Relaxed structures from a DFT study of a neutral In atom on Si's site in H-covered Si(001)-2×1, strained by −3.0% in its plane

They can include metastable forms, forms that only their symmetry keeps from distorting, and reference structures, such as a clean host or a free molecule. Many lattices were held, and may come from another functional. Learned potentials proposed many of the starting structures, and made any amorphous part.

A slab (48 H, 1 In and 223 Si atoms, net moment 1 μB), relaxed in r2SCAN+rVV10 with the first 64 atoms held:
272
Lattice="14.9135 0 0 0 14.9135 0 0 0 32.5" pbc="T T F"
H 1.111 1.864 6
H 2.618 1.864 6
H 4.839 1.864 6
H 6.346 1.864 6
H 8.568 1.864 6
H 10.074 1.864 6
H 12.296 1.864 6
H 13.803 1.864 6
H 1.111 5.593 6
H 2.618 5.593 6
H 4.839 5.593 6
H 6.346 5.593 6
H 8.568 5.593 6
H 10.074 5.593 6
H 12.296 5.593 6
H 13.803 5.593 6
H 1.111 9.321 6
H 2.618 9.321 6
H 4.839 9.321 6
H 6.346 9.321 6
H 8.568 9.321 6
H 10.074 9.321 6
H 12.296 9.321 6
H 13.803 9.321 6
H 1.111 13.049 6
H 2.618 13.049 6
H 4.839 13.049 6
H 6.346 13.049 6
H 8.568 13.049 6
H 10.074 13.049 6
H 12.296 13.049 6
H 13.803 13.049 6
Si 0 1.864 6.993
Si 3.728 1.864 6.993
Si 7.457 1.864 6.993
Si 11.185 1.864 6.993
Si 0 5.593 6.993
Si 3.728 5.593 6.993
Si 7.457 5.593 6.993
Si 11.185 5.593 6.993
Si 0 9.321 6.993
Si 3.728 9.321 6.993
Si 7.457 9.321 6.993
Si 11.185 9.321 6.993
Si 0 13.049 6.993
Si 3.728 13.049 6.993
Si 7.457 13.049 6.993
Si 11.185 13.049 6.993
Si 0 0 8.38
Si 3.728 0 8.38
Si 7.457 0 8.38
Si 11.185 0 8.38
Si 0 3.728 8.38
Si 3.728 3.728 8.38
Si 7.457 3.728 8.38
Si 11.185 3.728 8.38
Si 0 7.457 8.38
Si 3.728 7.457 8.38
Si 7.457 7.457 8.38
Si 11.185 7.457 8.38
Si 0 11.185 8.38
Si 3.728 11.185 8.38
Si 7.457 11.185 8.38
Si 11.185 11.185 8.38
Si 1.865 0.002 9.76
Si 5.591 -0.001 9.77
Si 9.322 0 9.762
Si 13.049 -0.001 9.77
Si 1.864 3.728 9.762
Si 5.592 3.728 9.77
Si 9.321 3.728 9.762
Si 13.049 3.728 9.77
Si 1.865 7.458 9.761
Si 5.591 7.457 9.769
Si 9.322 7.457 9.762
Si 13.048 7.457 9.769
Si 1.864 11.184 9.76
Si 5.592 11.185 9.77
Si 9.321 11.185 9.762
Si 13.049 11.186 9.77
Si 1.864 1.864 11.146
Si 9.321 1.864 11.146
Si 1.864 5.593 11.143
Si 9.321 5.593 11.146
Si 1.864 9.321 11.146
Si 9.321 9.321 11.147
Si 1.864 13.05 11.138
Si 9.321 13.049 11.145
Si 5.59 1.864 11.159
Si 13.05 1.863 11.159
Si 5.59 5.593 11.159
Si 13.05 5.593 11.159
Si 5.59 9.321 11.159
Si 13.05 9.321 11.159
Si 5.59 13.049 11.161
Si 13.05 13.05 11.161
Si 0.008 1.862 12.54
Si 3.719 1.864 12.541
Si 7.463 1.863 12.538
Si 11.178 1.864 12.54
Si 0.009 5.593 12.538
Si 3.718 5.594 12.539
Si 7.463 5.593 12.538
Si 11.178 5.593 12.539
Si 0.008 9.32 12.54
Si 3.719 9.322 12.541
Si 7.462 9.321 12.539
Si 11.178 9.321 12.54
Si 0.014 13.049 12.535
Si 7.464 13.05 12.538
Si 11.176 13.05 12.539
Si 3.714 13.051 12.536
Si 7.466 -0.001 13.928
Si 11.172 0 13.929
Si 0.015 3.729 13.925
Si 3.71 3.73 13.926
Si 7.465 3.728 13.925
Si 11.173 3.728 13.927
Si 0.014 7.456 13.927
Si 3.708 7.457 13.927
Si 7.464 7.457 13.927
Si 11.173 7.457 13.927
Si 0.018 11.187 13.924
Si 3.707 11.189 13.925
Si 7.466 11.186 13.927
Si 11.173 11.186 13.928
Si 0.017 14.91 13.926
Si 3.707 14.912 13.927
Si 1.862 0.005 15.349
Si 9.319 0.002 15.339
Si 1.862 3.73 15.344
Si 5.587 3.729 15.287
Si 9.318 3.729 15.333
Si 13.052 3.727 15.286
Si 1.861 7.455 15.346
Si 5.585 7.458 15.288
Si 9.319 7.457 15.334
Si 13.051 7.456 15.289
Si 1.862 11.181 15.348
Si 5.585 11.194 15.284
Si 9.319 11.185 15.338
Si 13.055 11.192 15.283
Si 5.584 14.906 15.285
Si 13.054 14.905 15.285
Si 1.862 1.873 16.749
Si 5.577 1.858 16.657
Si 9.319 1.869 16.738
Si 13.062 1.856 16.656
Si 1.862 5.592 16.745
Si 5.582 5.593 16.666
Si 9.319 5.593 16.733
Si 13.054 5.591 16.667
Si 1.862 9.315 16.749
Si 5.576 9.33 16.656
Si 9.32 9.319 16.737
Si 13.061 9.328 16.657
Si 1.862 13.049 16.74
Si 5.589 13.05 16.675
Si 9.32 13.049 16.739
Si 13.05 13.048 16.675
Si 3.764 1.873 18.101
Si 7.405 1.857 18.07
Si 11.234 1.856 18.068
Si 14.874 1.873 18.102
Si 3.76 5.593 18.1
Si 7.416 5.593 18.077
Si 11.221 5.592 18.078
Si 14.876 5.592 18.1
Si 3.764 9.315 18.101
Si 7.405 9.331 18.067
Si 11.233 9.331 18.07
Si 14.874 9.315 18.101
Si 7.424 13.05 18.094
Si 11.215 13.049 18.094
Si 14.88 13.05 18.097
Si 3.758 13.051 18.098
Si 3.774 0.005 19.484
Si 7.406 0.008 19.482
Si 11.234 0.007 19.482
Si 14.865 0.004 19.483
Si 3.787 3.736 19.499
Si 7.379 3.721 19.461
Si 11.26 3.719 19.46
Si 14.85 3.736 19.5
Si 3.786 7.452 19.498
Si 7.377 7.467 19.458
Si 11.26 7.466 19.461
Si 14.851 7.451 19.498
Si 3.774 11.184 19.483
Si 7.405 11.179 19.482
Si 11.235 11.179 19.484
Si 14.865 11.183 19.483
Si 9.32 3.653 20.661
Si 9.318 7.533 20.659
Si 1.862 0.004 20.782
Si 9.32 0.008 20.773
Si 1.862 3.727 20.776
Si 1.862 7.461 20.776
Si 1.862 11.184 20.781
Si 9.319 11.178 20.773
Si 5.591 0.006 20.961
Si 13.049 0.005 20.961
Si 5.603 3.748 20.991
Si 13.035 3.748 20.993
Si 5.602 7.44 20.99
Si 13.036 7.439 20.991
Si 5.59 11.183 20.96
Si 13.05 11.181 20.961
Si 1.861 1.868 22.14
Si 9.319 1.885 22.145
Si 1.862 5.594 22.121
Si 1.861 9.32 22.14
Si 9.318 9.301 22.143
Si 1.862 13.051 22.135
Si 9.32 13.05 22.134
In 9.32 5.593 22.303
Si 5.594 1.869 22.384
Si 13.044 1.868 22.384
Si 5.593 9.32 22.382
Si 13.044 9.319 22.384
Si 13.05 13.05 22.372
Si 5.59 13.051 22.371
Si 5.607 5.595 22.452
Si 13.032 5.594 22.455
Si 0.116 5.595 23.635
Si 3.61 5.594 23.633
Si 0.094 13.051 23.649
Si 3.632 13.051 23.646
Si 7.548 13.053 23.641
Si 11.092 13.05 23.64
Si 0.092 1.869 23.655
Si 3.632 1.869 23.652
Si 7.553 1.892 23.655
Si 11.086 1.89 23.655
Si 0.092 9.318 23.655
Si 3.632 9.318 23.651
Si 7.551 9.3 23.654
Si 11.085 9.298 23.654
Si 7.394 5.597 23.952
Si 11.245 5.594 23.954
Si 0.667 0.001 24.914
Si 3.059 0.002 24.911
Si 8.125 0.009 24.895
Si 10.516 0.006 24.895
Si 0.668 3.736 24.913
Si 3.057 3.735 24.912
Si 0.669 7.453 24.916
Si 3.058 7.453 24.912
Si 0.669 11.186 24.912
Si 3.061 11.186 24.909
Si 8.124 11.183 24.895
Si 10.514 11.181 24.895
Si 8.11 3.689 25.039
Si 10.527 3.685 25.04
Si 8.11 7.506 25.04
Si 10.527 7.503 25.041
H 7.546 0.006 26.27
H 11.096 0.005 26.27
H 0.08 3.743 26.284
H 3.647 3.742 26.282
H 0.08 7.445 26.286
H 3.649 7.447 26.281
H 0.09 11.191 26.287
H 3.642 11.19 26.283
H 7.544 11.183 26.269
H 11.094 11.182 26.269
H 0.087 14.91 26.289
H 3.641 14.911 26.285
H 7.59 3.46 26.421
H 11.046 3.457 26.423
H 7.59 7.733 26.422
H 11.047 7.733 26.422

A slab (48 H, 1 In and 223 Si atoms, net moment 1 μB), relaxed in r2SCAN+rVV10 with the first 64 atoms held:
272
Lattice="14.9135 0 0 0 14.9135 0 0 0 32.5" pbc="T T F"
H 1.111 1.864 6
H 2.618 1.864 6
H 4.839 1.864 6
H 6.346 1.864 6
H 8.568 1.864 6
H 10.074 1.864 6
H 12.296 1.864 6
H 13.803 1.864 6
H 1.111 5.593 6
H 2.618 5.593 6
H 4.839 5.593 6
H 6.346 5.593 6
H 8.568 5.593 6
H 10.074 5.593 6
H 12.296 5.593 6
H 13.803 5.593 6
H 1.111 9.321 6
H 2.618 9.321 6
H 4.839 9.321 6
H 6.346 9.321 6
H 8.568 9.321 6
H 10.074 9.321 6
H 12.296 9.321 6
H 13.803 9.321 6
H 1.111 13.049 6
H 2.618 13.049 6
H 4.839 13.049 6
H 6.346 13.049 6
H 8.568 13.049 6
H 10.074 13.049 6
H 12.296 13.049 6
H 13.803 13.049 6
Si 0 1.864 6.993
Si 3.728 1.864 6.993
Si 7.457 1.864 6.993
Si 11.185 1.864 6.993
Si 0 5.593 6.993
Si 3.728 5.593 6.993
Si 7.457 5.593 6.993
Si 11.185 5.593 6.993
Si 0 9.321 6.993
Si 3.728 9.321 6.993
Si 7.457 9.321 6.993
Si 11.185 9.321 6.993
Si 0 13.049 6.993
Si 3.728 13.049 6.993
Si 7.457 13.049 6.993
Si 11.185 13.049 6.993
Si 0 0 8.38
Si 3.728 0 8.38
Si 7.457 0 8.38
Si 11.185 0 8.38
Si 0 3.728 8.38
Si 3.728 3.728 8.38
Si 7.457 3.728 8.38
Si 11.185 3.728 8.38
Si 0 7.457 8.38
Si 3.728 7.457 8.38
Si 7.457 7.457 8.38
Si 11.185 7.457 8.38
Si 0 11.185 8.38
Si 3.728 11.185 8.38
Si 7.457 11.185 8.38
Si 11.185 11.185 8.38
Si 1.866 0 9.763
Si 5.592 0 9.767
Si 9.321 0 9.763
Si 13.049 0 9.761
Si 1.865 3.727 9.763
Si 5.593 3.727 9.77
Si 9.321 3.727 9.764
Si 13.049 3.727 9.769
Si 1.865 7.457 9.763
Si 5.592 7.457 9.768
Si 9.322 7.457 9.763
Si 13.049 7.457 9.768
Si 1.864 11.187 9.764
Si 5.592 11.186 9.77
Si 9.321 11.186 9.763
Si 13.049 11.187 9.769
Si 1.866 1.863 11.148
Si 9.321 1.862 11.148
Si 1.864 5.592 11.146
Si 9.322 5.592 11.147
Si 1.864 9.322 11.147
Si 9.322 9.321 11.147
Si 1.866 13.051 11.149
Si 9.321 13.051 11.148
Si 5.593 1.862 11.158
Si 13.049 1.857 11.152
Si 5.592 5.592 11.158
Si 13.049 5.593 11.156
Si 5.592 9.321 11.158
Si 13.049 9.322 11.156
Si 5.592 13.052 11.158
Si 13.049 13.057 11.152
Si 0.003 1.856 12.535
Si 3.724 1.862 12.542
Si 7.462 1.86 12.541
Si 11.183 1.855 12.536
Si 0.005 5.592 12.538
Si 3.722 5.593 12.539
Si 7.463 5.592 12.538
Si 11.18 5.592 12.539
Si 0.005 9.321 12.538
Si 3.722 9.322 12.54
Si 7.463 9.321 12.538
Si 11.18 9.322 12.539
Si 0.003 13.058 12.535
Si 3.724 13.053 12.542
Si 7.462 13.052 12.541
Si 11.182 13.058 12.536
Si 0.015 0 13.936
Si 3.721 0.001 13.937
Si 7.467 0 13.936
Si 11.172 0 13.937
Si 0.003 3.72 13.916
Si 3.719 3.728 13.927
Si 7.467 3.726 13.925
Si 11.185 3.719 13.915
Si 0.009 7.457 13.925
Si 3.715 7.457 13.927
Si 7.468 7.457 13.926
Si 11.177 7.457 13.926
Si 0.001 11.194 13.915
Si 3.718 11.188 13.926
Si 7.466 11.186 13.925
Si 11.183 11.194 13.916
Si 5.594 0 15.308
Si 13.051 0 15.3
Si 1.854 3.716 15.318
Si 5.593 3.73 15.296
Si 9.333 3.712 15.315
Si 13.05 3.729 15.295
Si 1.861 7.458 15.332
Si 5.592 7.457 15.291
Si 9.323 7.456 15.332
Si 13.05 7.456 15.296
Si 1.852 11.202 15.316
Si 5.593 11.183 15.296
Si 9.331 11.198 15.317
Si 13.049 11.185 15.295
Si 1.87 0.002 15.35
Si 9.317 -0.001 15.351
Si 1.873 1.871 16.742
Si 5.595 1.87 16.686
Si 9.316 1.869 16.741
Si 13.051 1.866 16.678
Si 1.85 5.574 16.705
Si 5.593 5.596 16.677
Si 9.34 5.571 16.702
Si 13.05 5.593 16.678
Si 1.846 9.344 16.703
Si 5.593 9.318 16.677
Si 9.336 9.34 16.705
Si 13.049 9.32 16.677
Si 1.873 13.046 16.742
Si 5.594 13.043 16.686
Si 9.316 13.042 16.742
Si 13.051 13.047 16.678
Si 3.768 1.877 18.113
Si 7.422 1.873 18.112
Si 11.214 1.868 18.093
Si 14.889 1.871 18.093
Si 3.732 5.584 18.059
Si 7.459 5.577 18.054
Si 11.213 5.596 18.092
Si 14.887 5.597 18.092
Si 3.728 9.337 18.055
Si 7.454 9.33 18.059
Si 11.212 9.315 18.092
Si 14.886 9.318 18.091
Si 3.767 13.041 18.113
Si 7.422 13.037 18.112
Si 11.214 13.043 18.094
Si 14.888 13.045 18.094
Si 7.526 7.45 19.389
Si 3.663 7.464 19.391
Si 3.782 0.002 19.498
Si 7.41 -0.001 19.497
Si 11.225 -0.001 19.473
Si 14.879 0.001 19.473
Si 7.412 3.749 19.498
Si 11.229 3.733 19.481
Si 14.874 3.735 19.482
Si 3.778 3.753 19.499
Si 11.241 7.456 19.492
Si 14.862 7.459 19.49
Si 3.777 11.165 19.499
Si 7.412 11.161 19.499
Si 11.23 11.178 19.482
Si 14.874 11.18 19.482
Si 1.866 0.002 20.789
Si 1.865 3.739 20.793
Si 9.324 3.735 20.793
Si 1.847 7.462 20.79
Si 9.341 7.452 20.789
Si 1.864 11.179 20.793
Si 9.324 11.175 20.792
Si 9.324 14.912 20.79
Si 13.051 0 20.93
Si 13.052 3.731 20.948
Si 13.052 7.457 20.949
Si 13.052 11.182 20.949
Si 5.596 0 20.983
Si 5.596 3.762 20.983
In 5.596 7.457 20.981
Si 5.594 11.152 20.984
Si 1.866 1.871 22.141
Si 9.326 1.867 22.143
Si 1.864 13.047 22.142
Si 9.325 13.043 22.142
Si 1.881 5.598 22.159
Si 9.312 5.591 22.162
Si 1.877 9.323 22.163
Si 9.308 9.316 22.159
Si 13.052 1.856 22.35
Si 13.051 13.058 22.35
Si 5.597 1.88 22.41
Si 13.053 5.596 22.365
Si 13.051 9.317 22.365
Si 5.595 13.034 22.411
Si 5.602 5.479 22.606
Si 5.589 9.435 22.606
Si 0.082 1.858 23.636
Si 11.111 1.857 23.638
Si 0.088 5.592 23.65
Si 11.102 9.321 23.647
Si 0.079 13.06 23.637
Si 11.109 13.055 23.637
Si 3.621 1.883 23.67
Si 7.572 1.878 23.673
Si 3.597 5.568 23.747
Si 11.106 5.591 23.651
Si 0.084 9.324 23.654
Si 7.594 9.346 23.749
Si 3.62 13.036 23.671
Si 7.57 13.032 23.672
Si 7.6 5.558 23.754
Si 3.59 9.356 23.753
Si 0.659 0.002 24.911
Si 3.051 0.003 24.915
Si 10.533 -0.001 24.91
Si 0.599 3.716 24.926
Si 10.599 3.714 24.929
Si 0.631 7.457 24.931
Si 10.56 7.457 24.93
Si 0.593 11.203 24.929
Si 10.594 11.196 24.926
Si 8.141 14.911 24.919
Si 2.981 3.7 24.987
Si 8.217 3.691 24.993
Si 3.021 7.459 24.983
Si 8.17 7.455 24.984
Si 2.974 11.223 24.991
Si 8.212 11.214 24.988
H 0.072 0.002 26.283
H 3.623 0.002 26.293
H 11.121 -0.001 26.281
H 11.229 3.706 26.281
H 14.885 3.708 26.279
H 0.022 7.455 26.293
H 11.171 7.459 26.291
H 11.223 11.203 26.279
H 14.877 11.212 26.281
H 7.57 14.911 26.297
H 3.548 3.669 26.366
H 7.65 3.659 26.372
H 3.57 7.458 26.37
H 7.622 7.456 26.371
H 7.645 11.245 26.367
H 3.541 11.256 26.37

A slab (48 H, 1 In and 223 Si atoms, net moment 1 μB), relaxed in r2SCAN+rVV10 with the first 64 atoms held:
272
Lattice="14.9135 0 0 0 14.9135 0 0 0 32.5" pbc="T T F"
H 1.111 1.864 6
H 2.618 1.864 6
H 4.839 1.864 6
H 6.346 1.864 6
H 8.568 1.864 6
H 10.074 1.864 6
H 12.296 1.864 6
H 13.803 1.864 6
H 1.111 5.593 6
H 2.618 5.593 6
H 4.839 5.593 6
H 6.346 5.593 6
H 8.568 5.593 6
H 10.074 5.593 6
H 12.296 5.593 6
H 13.803 5.593 6
H 1.111 9.321 6
H 2.618 9.321 6
H 4.839 9.321 6
H 6.346 9.321 6
H 8.568 9.321 6
H 10.074 9.321 6
H 12.296 9.321 6
H 13.803 9.321 6
H 1.111 13.049 6
H 2.618 13.049 6
H 4.839 13.049 6
H 6.346 13.049 6
H 8.568 13.049 6
H 10.074 13.049 6
H 12.296 13.049 6
H 13.803 13.049 6
Si 0 1.864 6.993
Si 3.728 1.864 6.993
Si 7.457 1.864 6.993
Si 11.185 1.864 6.993
Si 0 5.593 6.993
Si 3.728 5.593 6.993
Si 7.457 5.593 6.993
Si 11.185 5.593 6.993
Si 0 9.321 6.993
Si 3.728 9.321 6.993
Si 7.457 9.321 6.993
Si 11.185 9.321 6.993
Si 0 13.049 6.993
Si 3.728 13.049 6.993
Si 7.457 13.049 6.993
Si 11.185 13.049 6.993
Si 0 0 8.38
Si 3.728 0 8.38
Si 7.457 0 8.38
Si 11.185 0 8.38
Si 0 3.728 8.38
Si 3.728 3.728 8.38
Si 7.457 3.728 8.38
Si 11.185 3.728 8.38
Si 0 7.457 8.38
Si 3.728 7.457 8.38
Si 7.457 7.457 8.38
Si 11.185 7.457 8.38
Si 0 11.185 8.38
Si 3.728 11.185 8.38
Si 7.457 11.185 8.38
Si 11.185 11.185 8.38
Si 1.865 0 9.754
Si 5.592 0 9.77
Si 9.322 0 9.762
Si 13.048 0 9.77
Si 1.864 3.727 9.762
Si 5.592 3.728 9.771
Si 9.321 3.728 9.763
Si 13.049 3.727 9.77
Si 1.865 7.457 9.76
Si 5.592 7.457 9.77
Si 9.322 7.457 9.763
Si 13.048 7.457 9.77
Si 1.864 11.186 9.762
Si 5.592 11.186 9.77
Si 9.321 11.186 9.763
Si 13.049 11.186 9.771
Si 1.867 1.857 11.139
Si 9.322 1.862 11.146
Si 1.865 5.592 11.143
Si 9.322 5.593 11.147
Si 1.864 9.321 11.143
Si 9.321 9.321 11.147
Si 1.862 13.055 11.139
Si 9.321 13.051 11.147
Si 5.593 1.863 11.161
Si 13.05 1.863 11.161
Si 5.592 5.593 11.159
Si 13.05 5.592 11.159
Si 5.59 9.322 11.159
Si 13.049 9.321 11.159
Si 5.591 13.051 11.161
Si 13.047 13.05 11.161
Si 0.014 1.853 12.533
Si 3.718 1.859 12.537
Si 7.466 1.862 12.541
Si 11.177 1.862 12.542
Si 0.01 5.591 12.538
Si 3.719 5.594 12.539
Si 7.464 5.594 12.539
Si 11.179 5.592 12.54
Si 0.009 9.319 12.538
Si 3.718 9.322 12.539
Si 7.462 9.322 12.539
Si 11.178 9.321 12.541
Si 0.01 13.054 12.536
Si 3.714 13.06 12.534
Si 7.464 13.052 12.541
Si 11.175 13.051 12.543
Si 3.716 0.002 13.935
Si 7.468 0 13.934
Si 11.172 0 13.936
Si 0.028 3.717 13.913
Si 3.708 3.724 13.919
Si 7.47 3.728 13.927
Si 11.173 3.727 13.928
Si 0.014 7.455 13.926
Si 3.711 7.458 13.926
Si 7.465 7.458 13.928
Si 11.175 7.456 13.928
Si 0.018 11.19 13.918
Si 3.699 11.196 13.913
Si 7.465 11.187 13.927
Si 11.169 11.186 13.929
Si 0.01 14.911 13.934
Si 1.863 0 15.347
Si 5.594 0.005 15.303
Si 9.319 0 15.348
Si 1.866 3.729 15.344
Si 5.583 3.721 15.277
Si 9.321 3.734 15.342
Si 13.067 3.706 15.266
Si 1.863 7.456 15.344
Si 5.586 7.461 15.289
Si 9.32 7.457 15.335
Si 13.053 7.453 15.29
Si 1.86 11.184 15.343
Si 5.572 11.208 15.268
Si 9.317 11.181 15.342
Si 13.057 11.193 15.277
Si 13.047 14.909 15.303
Si 5.582 5.581 16.65
Si 13.078 5.562 16.636
Si 5.562 9.351 16.637
Si 1.865 1.866 16.743
Si 5.595 1.873 16.68
Si 9.321 1.87 16.743
Si 13.05 1.864 16.677
Si 1.869 5.594 16.744
Si 9.325 5.6 16.742
Si 1.859 9.32 16.744
Si 9.316 9.315 16.742
Si 13.058 9.333 16.65
Si 1.861 13.047 16.743
Si 9.318 13.044 16.744
Si 13.045 13.041 16.679
Si 5.589 13.05 16.678
Si 11.259 5.566 18.047
Si 7.381 9.349 18.048
Si 3.763 1.867 18.1
Si 7.428 1.884 18.104
Si 11.217 1.865 18.099
Si 14.881 1.865 18.099
Si 3.769 5.598 18.098
Si 7.403 5.598 18.068
Si 14.881 5.592 18.097
Si 3.758 9.32 18.097
Si 11.236 9.318 18.068
Si 14.872 9.315 18.098
Si 3.758 13.049 18.101
Si 7.422 13.049 18.1
Si 11.212 13.031 18.103
Si 14.877 13.044 18.1
Si 11.378 7.428 19.39
Si 7.26 7.487 19.39
Si 3.775 0.002 19.488
Si 7.406 0.008 19.484
Si 3.781 3.734 19.487
Si 11.243 3.736 19.489
Si 14.87 3.73 19.488
Si 7.413 3.758 19.494
Si 3.767 7.459 19.497
Si 14.874 7.453 19.496
Si 3.771 11.182 19.488
Si 7.399 11.178 19.49
Si 11.228 11.158 19.495
Si 14.859 11.178 19.487
Si 11.233 14.907 19.484
Si 14.864 14.912 19.485
Si 1.861 0 20.784
Si 9.319 0.001 20.775
Si 1.869 3.73 20.784
Si 9.331 3.748 20.785
Si 1.863 7.456 20.78
In 9.319 7.458 20.755
Si 1.858 11.183 20.783
Si 9.31 11.168 20.786
Si 5.593 0.004 20.966
Si 5.596 3.738 20.968
Si 13.055 3.729 20.969
Si 13.072 7.448 20.977
Si 5.568 7.466 20.978
Si 5.586 11.185 20.969
Si 13.045 11.175 20.969
Si 13.047 14.91 20.965
Si 1.864 1.865 22.14
Si 9.323 1.869 22.142
Si 1.871 5.594 22.139
Si 1.855 9.318 22.138
Si 1.858 13.047 22.14
Si 9.314 13.047 22.143
Si 9.351 5.481 22.317
Si 9.291 9.435 22.318
Si 5.595 1.871 22.382
Si 13.05 1.863 22.383
Si 5.61 5.594 22.397
Si 13.048 5.583 22.403
Si 5.594 9.331 22.403
Si 13.031 9.318 22.397
Si 13.045 13.044 22.381
Si 5.589 13.051 22.384
Si 0.096 1.864 23.655
Si 3.635 1.864 23.652
Si 7.555 1.878 23.654
Si 11.09 1.869 23.654
Si 0.105 5.59 23.653
Si 3.639 5.595 23.653
Si 7.534 5.565 23.742
Si 0.087 9.317 23.654
Si 3.622 9.323 23.652
Si 11.108 9.35 23.744
Si 0.09 13.048 23.655
Si 3.627 13.048 23.653
Si 7.548 13.045 23.657
Si 11.084 13.037 23.652
Si 11.139 5.551 23.771
Si 7.503 9.363 23.77
Si 0.666 -0.001 24.919
Si 3.058 0 24.916
Si 8.124 0.005 24.906
Si 0.674 3.727 24.919
Si 3.066 3.729 24.916
Si 0.668 7.455 24.921
Si 3.059 7.458 24.918
Si 0.661 11.182 24.918
Si 3.052 11.185 24.919
Si 10.516 14.91 24.904
Si 8.123 3.696 24.997
Si 10.528 3.681 25.008
Si 8.122 7.458 24.965
Si 10.521 7.456 24.966
Si 8.114 11.232 25.008
Si 10.519 11.22 24.997
H 0.086 0.001 26.293
H 7.545 0.006 26.28
H 0.093 3.728 26.293
H 3.649 3.726 26.289
H 0.086 7.451 26.294
H 3.643 7.462 26.291
H 0.078 11.185 26.291
H 3.635 11.186 26.292
H 3.641 14.912 26.289
H 11.098 14.91 26.278
H 7.547 3.595 26.37
H 11.091 3.564 26.386
H 7.574 7.443 26.353
H 11.068 7.47 26.355
H 7.552 11.348 26.386
H 11.096 11.323 26.37
